First-principles data

α-quartz SiO2 in P3_221, S(O)-Vac(O), charge -1, spin 1/2, about C1 symmetry, nucleus: O with 2 Si at 1.60 to 1.62 Å, 3.17 Å from the atom with the most spin by r2SCAN on HSE06 geometries (remark: a lower, rearranged state exists) -> nuclear quadrupole coupling constant of ¹⁷O -5.34 MHz, spin density integrated over the atom's Voronoi cell 0.032 electrons
Si dangling bond (backed by two Si and one O) with B in place of the Si near the interface of HfO2/SiO2 on Si(001), 0.5 Å into the Si from interface 4, the lower (001) face of Si against SiO2 by r²SCAN (remark: one site in one model; not checked against measurements) -> passivation reaction energy (negative if exothermic) exchanging atoms with α-rhombohedral B and Si (Fermi level at mid-gap of Si) -0.29 eV
Ru(0001), with a quarter layer of O in hcp hollows (2×2), C atom (in C2H5; bonded to 3 H and C) of reacted ZnEt2 (split into C2H5Zn (on Ru) and C2H5 (on Ru)), coverage 0.57 per nm² by r2SCAN ΔSCF on r2SCAN+rVV10 geometries (remark: not checked against measurements; other products may be lower) -> C 1s CLS (reference: C bonded to 3 H and C in gas-phase Et2Zn, work function φ of the adsorbate-free surface added) -0.78 eV, initial-state part of the C 1s shift (relative to C bonded to 3 H and C in gaseous ZnEt2, after adding the adsorbate-free surface's work function) 1.90 eV, final-state (screening) part of the C 1s shift (relative to C bonded to 3 H and C in gaseous ZnEt2, after adding the adsorbate-free surface's work function) -2.68 eV
alpha-Al2O3 in R-3c, Ca(Al)-Si(Al), charge +2, spin 1, about C1 symmetry, nucleus: O with 4 Al at 1.87 to 2.20 Å and 1 O at 2.15 Å, with the most spin by PBEsol on HSE06 geometries -> a_iso(¹⁷O) -16.3 MHz, electron–nuclear dipolar coupling constant T for ¹⁷O (A∥ = A_iso + 2T) -34.1 MHz, nuclear quadrupole coupling constant of ¹⁷O -6.65 MHz, spin density integrated over the atom's Voronoi cell 0.425 electrons
C vacancy (V_C) near the SiO2/4H-SiC(11-20) interface, 5.3 Å into the 4H-SiC from interface 1, at a site bonded to 4 Si by HISS (remark: one site in one model; a metastable level in HSE06; the same calculation in HSE06 missed its lab check) -> defect level (0/-1) above EV of 4H-SiC 3.24 eV, defect level (-1/-2) above EV of 4H-SiC 3.11 eV
a single Co adatom on one layer of pseudomorphic Pd on Cu(111) by transition-state theory on r2SCAN+rVV10 (remark: not checked against measurements; a lower site may have been missed; the adatom is metastable, as it's lower once it enters or rearranges the surface; the adatom is partly embedded, or the surface buckles under it; the added element's arrangement is assumed; the prefactor is assumed, and may be tenfold off) -> exchange rate per path with a surface atom at 25 °C 4.2 s⁻¹, exchange rate per path with a surface atom at 100 °C 950 s⁻¹, exchange rate per path with a surface atom at 250 °C 460000 s⁻¹, exchange rate per path with a surface atom at 400 °C 1.4e+07 s⁻¹
Si-terminated IrSi(011) (axes b < a < c) precovered with 5.1 OH per nm² with adsorbed atomic Cl, 1.57 nm² cell by r2SCAN+rVV10//rev-vdW-DF2 (remark: the same calculation in rev-vdW-DF2 missed its lab check on clean surfaces) -> energy of adsorption (negative = exothermic) -2.89 eV, change in adsorbate binding energy from the clean surface (positive = weakened, negative = strengthened) 0.91 eV
sinoite (Si2N2O), B(Si)-B(Si), in its lowest form at each charge by HSE (remark: the pair may not be bound; not checked against measurements) -> minimum principal component of the elastic dipole tensor, charge state -2, Fermi level at the valence band maximum (positive for expansion) -14.3 eV, P2 (principal elastic dipole components ordered P1 ≤ P2 ≤ P3, positive = expansive), q = -2, EF = E_VBM -11.8 eV, P_max(q = -2, EF = E_VBM), largest eigenvalue of the elastic dipole tensor (positive = expansion) -10.5 eV
bare m-HfO2(001) surface, surface Hf atom (bonded to 4 O, and to 2 F of the adsorbate; 0.8 Å below the adsorbate-free surface's top heavy atom) beside reacted BF3 (split into BF2 (on Hf and O) and F (on Hf)), coverage 0.95 per nm² by PBEsol ΔSCF on r2SCAN+rVV10 geometries (remark: its lab check passed, but had no case like this; the surface is metastable, as it has a lower form; its calibration, in a metal, may not carry over; other products may be lower; less sure for a transition metal in a compound) -> EB(Hf 4f7/2) (adsorbate-free surface E_vac = 0, calibrated to one experimental line) 22.04 eV
wurtzite GaN, O(N)-Vac(N), charge +1, spin 1/2, about Cs symmetry, nucleus: Ga with 3 N at 1.94 to 1.98 Å, 2.91 Å from the atom with the most spin by HSE (remark: the isotropic part lacks core polarization) -> ⁶⁹Ga principal hyperfine coupling constant (smallest in magnitude) 22.7 MHz, middle principal value of A(⁶⁹Ga) by magnitude 29.0 MHz, principal value of A(⁶⁹Ga) with the greatest magnitude 66.0 MHz
Zn4SeS3 in P-43m, P(i), an ordered alloy by G0W0@r2SCAN + r2SCAN relaxation energies (remark: a lower state may be missing; the host's gap may be too narrow; not converged with the cell's size; not checked against measurements) -> (+/0) thermodynamic transition level above the valence band edge 1.35 eV, acceptor ionization energy (0/-) 2.37 eV
MoSi2 in I4/mmm, B bound to the Si vacancy, B next to 5 Si and 5 Mo by RPBE on rescaled r2SCAN geometries (remark: not checked against measurements) -> interstitial B–vacancy binding energy without zero-point correction (positive = attractive) 2.62 eV, trapping energy of interstitial boron at the vacancy (positive if trapping is favourable, including r2SCAN zero-point energy) 2.68 eV
surface reaction NH3* + Br* → NH2* + HBr* on the Si-terminated Mo5Si3(110) surface by rev-vdW-DF2 (remark: this method missed its lab check) -> ΔE‡ from the separately adsorbed reactants 1.64 eV
HfB2 in P6/mmm, diffusion of interstitial Be by PBEsol on r2SCAN geometries (remark: not checked against measurements; may not be converged with the cell's size) -> transition-state solution energy of Be, highest saddle, vs. elemental bulk Be 7.70 eV
rhombohedral TiBaO3, Sc(Ti) by r2SCAN with HSE06 band edges + a polaron self-interaction correction (remark: less sure for a partly filled d or f shell; a charge may not be stable; the host's gap is unsure; this method missed its lab check) -> (+/0) thermodynamic transition level above the valence band edge 0.44 eV, donor ionization energy (+/0) 3.52 eV, acceptor ionization energy (0/-) 0.46 eV, (0/-) thermodynamic transition level below the conduction band edge 3.50 eV
amorphous multicomponent oxide with In, Ga and Zn cations in a mole ratio of 4:1:1, O atom (bonded to 3 In and 1 Zn at 1.94 to 2.22 Å), defect-free, quenched sample 5 by LAK on r2SCAN geometries (remark: such values missed their lab check; a learned potential made the glass; the sign means little, as η is near 1) -> ¹⁷O quadrupole coupling constant (C_Q) -1.24 MHz
La on Hf's site in a stack of amorphous HfO2 between TiN(001) electrodes, 2.5 Å from the electrode's outer plane at interface 1, at a site bonded to 1 N + 5 O, 8.6×10¹³ per cm² by GGA-PBEsol (remark: one site in one model) -> change in the electrode's Bader electron count caused by the defect -0.35, Bader charge of the La atom 1.97 e
single B atom on free-standing 1H-MoS2 (monolayer), two S vacancies, one per face, at the shortest possible distance by r2SCAN+rVV10 (remark: r2SCAN+rVV10 missed the one such barrier measured; bonds of the sheet break open; only between two bound sites, not for getting free; leaving the opening costs more) -> through-sheet diffusion barrier measured from the landing position 0.65 eV
aqueous oxidation of the Si-B bond of SiF3-BH3⁻ (a cluster model of boron-doped silicon) by peracetic acid, 3 further explicit waters, etchant at 1 mol/L, multistep oxidation by B3LYP-D4/C-PCM (remark: this method missed its lab check) -> Gibbs free energy increase at 25 °C between the two points that define the ωB97M-V barrier 94.4 kJ mol⁻¹
clean Rh(111) surface, intact adsorbed dicobalt hexacarbonyl tert-butylacetylene, coverage 1.01 per nm² by r2SCAN on r2SCAN+rVV10 geometries (remark: partly dissociated, with a bond stretched by over 18%; at best metastable, as a reacted form is lower) -> electron work function (EWF) with adsorbate 5.43 eV
Si/Ti-terminated Ti5Si3(0001) with one Ti atom 0.2 Å below the surface replaced by Mo by rev-vdW-DF2 -> vertical offset of Mo above the highest atoms of the clean substrate -0.52 Å, Mo displacement from the ideal lattice site 0.51 Å, nearest-neighbor Mo–Si distance 2.56 Å, nearest-neighbor Mo–Ti distance 2.69 Å, Mo Bader charge -0.38 e, maximal displacement magnitude among host atoms 0.09 Å
ZrB2 in P6/mmm, Hf dissolved, rich limits set by the pure elements or spontaneous vacancies, ignoring other compounds by r²SCAN (remark: this method missed its lab check; may not be converged with the cell's size; this route is in doubt) -> Zr-rich equilibrium activation enthalpy of diffusion via V_Zr, with its most stable site as the zero of energy 11.41 eV, equilibrium activation energy for diffusion by the Zr vacancy mechanism, relative to its most stable site (B-rich limit) 8.22 eV
diffusion of the Ti vacancy along the (113) twin boundary in C54 TiSi2, with a the shortest axis and c the longest by GGA-PBEsol (remark: not checked against measurements; may depend on the cell's width) -> in-plane hopping barrier perpendicular to [1-10] 3.00 eV, lowest activation energy for migration along the boundary minus that in the bulk -0.84 eV, migration barrier in the easiest direction minus the bulk's, plus the segregation energy -2.47 eV
reaction Al(CH3CH(CH2)CH3)3(g) + 3 Cu(P(CH3)3)Cp(g) → Cu3Al(s) + 3 CpH(g) + 3 CH3C(CH2)CH3(g) + 3 P(CH3)3(g) by r2SCAN+rVV10//rev-vdW-DF2 (remark: this method missed its lab check, putting depositions too far uphill) -> electronic energy of reaction 0.58 eV, reaction Gibbs energy at 200 °C with all gaseous species at partial pressures of 1 bar -3.21 eV, reaction Gibbs energy at 300 °C with all gaseous species at partial pressures of 1 bar -3.91 eV, reaction Gibbs energy at 400 °C with all gaseous species at partial pressures of 1 bar -4.61 eV
bare InP(110), reaction H2S → SH* + H* (dissociative adsorption), 1.47 nm² cell by r2SCAN+rVV10 -> qB(reacting In, TS) 1.00 e, qB(reacting P, TS) -0.80 e, qB(reacting S, TS) -0.33 e, qB(reacting H, TS) 0.10 e
Ge(001)-(2×1)-H surface, reaction Si3H8(g) + H* → Si2H5* + SiH4(g) (exchange with a surface group; the molecule's Si atom gives one of its own H atoms to the leaving group, and takes the surface's) at a surface Sn atom next to Ge, 2.56 nm² cell by r2SCAN+rVV10 (remark: not checked against measurements; a lower path may exist) -> Ea (relative to the adsorbed state) 1.75 eV, transition-state energy relative to the separated reactants 1.30 eV, reverse activation barrier measured from the adsorbed final state 2.06 eV, overall activation energy, largest rise from any state to a later one, with desorption included 1.75 eV
cubic BAs, Be(B)-H(i), charge 0, Cs symmetry, local vibrational mode: the highest of 5, mainly a stretch of Be-H by r²SCAN -> change in harmonic wavenumber upon deuteration at the defect's H site -497.5 cm-1, harmonic H/D frequency ratio with the defect's H replaced by D 1.363
Si2CN4 in Aea2, Mg(C) by G0W0@r2SCAN + r2SCAN relaxation energies (remark: an unsure finite-size correction; the host's gap may be too narrow; not converged with the cell's size; not checked against measurements) -> (3+/2+) thermodynamic transition level above the valence band edge 2.17 eV
reaction 3 HfSi(s) + Si3H8(g) → 3 HfSi2(s) + 4 H2(g) by r2SCAN+rVV10//rev-vdW-DF2 (remark: not checked against measurements) -> electronic energy of reaction -0.73 eV, reaction Gibbs energy at 200 °C with all gaseous species at partial pressures of 1 bar -2.21 eV, reaction Gibbs energy at 300 °C with all gaseous species at partial pressures of 1 bar -2.48 eV, reaction Gibbs energy at 400 °C with all gaseous species at partial pressures of 1 bar -2.76 eV
gaseous W(iPr-amd)(C3H7N)Cl3 (C3H7N has SMILES CC(C)[N-2]), from the crystal with space group P21/c, 8 formula units per primitive cell, an ordered model of a disordered crystal by r2SCAN on an unrelaxed geometry taken from a crystal -> energy of the S = 1 state relative to the S = 0 state 207 kJ mol⁻¹
(Y, W)-codoped t-HfO2 (P42/nmc) with dopants on 12.5% and 6.25% of cation sites, respectively, stress-free, one quasi-random Hf26Y4W2O64 cell by LDA (remark: not checked against measurements; the tetragonal cell is distorted, and is tetragonal only on average) -> short lattice constant of the pseudocubic cell 5.037 Å, intermediate pseudocubic lattice parameter 5.066 Å, pseudocubic long-axis length 5.130 Å
P42/nmc tetragonal HfO2, Tb on 18.8% of cation sites, compensating O vacancies on 4.69% of O sites, stress-free, one quasi-random Hf26Tb6O61 cell by HSE06 on r2SCAN+rVV10 geometries (remark: not checked against measurements; the polar phase is strongly distorted; the tetragonal cell is distorted, and is tetragonal only on average; nearer to cubic than to tetragonal; 4f levels left out) -> highest occupied level relative to that of the polar Pca2_1 phase, aligned at the anions 0.09 eV, conduction band minimum relative to that of the polar Pca21 phase (aligned at the anions) 0.12 eV